First-principles data

When Ti substituting for Si at the (211) twin boundary in C11b MoSi2 (Γ = 1/0.85 atoms/nm²) is calculated with RPBE (remark: not checked against measurements), the min E_seg vs. substitutional solute in bulk MoSi2 (E_seg < 0: segregation favored) is -2.04 eV.